| Crystal | Symmetry | Functional | Result |
|---|---|---|---|
| K2Pd2US4 | C2/m | DFT-r2SCAN | U spin moment magnitude (with SOC) 1.21 μB |
| KCeHg2Br8 | P-1 | r2SCAN+rVV10 | Ce spin moment magnitude (with SOC) 1.00 μB; total spin magnetization with SOC 0.99 μB per formula unit |
| Ti2MnPt3 | P4/mmm | DFT-r2SCAN | Mn spin moment magnitude (with SOC) 4.06 μB; total spin magnetization with SOC 1.25 μB per formula unit |
| TlNp2Cl7 | C2/m | r2SCAN+U | Np spin moment magnitude (with SOC) 3.57 μB; total spin magnetization with SOC 7.76 μB per formula unit |
| Na3Bi2CrSe6 | C2/m | r2SCAN+rVV10 | Cr spin moment magnitude (with SOC) 2.97 μB; total spin magnetization with SOC 2.99 μB per formula unit |
| CrSnTe4 | Imma | r2SCAN+rVV10 | Cr spin moment magnitude (with SOC) 3.01 μB |
| Fr2RaU2O7 | I4/mmm | r2SCAN+U | U spin moment magnitude (with SOC) 0.80 μB |
| Co2NiPt3 | Cmmm | DFT-r2SCAN | Co spin moment magnitude (with SOC) 2.19 μB; Ni spin moment magnitude (with SOC) 0.94 μB; Pt spin moment magnitude (with SOC) 0.39 μB; total spin magnetization with SOC 6.13 μB per formula unit |
| CdInPuBr6 | P-31c | r2SCAN+U | Pu spin moment magnitude (with SOC) 4.66 μB; total spin magnetization with SOC 4.86 μB per formula unit |
| Bi2MgRuO6 | P2_1/c | DFT-r2SCAN | Ru spin moment magnitude (with SOC) 1.06 μB |
| Li4PbCu3F12 | Im-3 | DFT-r2SCAN | Cu spin moment magnitude (with SOC) 0.76 μB; total spin magnetization with SOC 3.00 μB per formula unit |
| Li4UPu3Se8 | R-3m | DFT-r2SCAN | U spin moment magnitude (with SOC) 2.39 μB; Pu spin moment magnitude (with SOC) 4.70 μB; total spin magnetization with SOC 17.45 μB per formula unit |
| Rb3Ac2UTe6 | C2/m | r2SCAN+rVV10 | U spin moment magnitude (with SOC) 2.69 μB; total spin magnetization with SOC 2.89 μB per formula unit |
| CuAuF5 | C2/c | r2SCAN+U+rVV10 | Cu spin moment magnitude (with SOC) 0.79 μB |
| K3AgU3S8 | R-3m | r2SCAN+rVV10 | U spin moment magnitude (with SOC) 1.78 μB; total spin magnetization with SOC 5.67 μB per formula unit |
| Na3GaNp3S8 | R-3m | DFT-r2SCAN | Np spin moment magnitude (with SOC) 3.25 μB; total spin magnetization with SOC 10.60 μB per formula unit |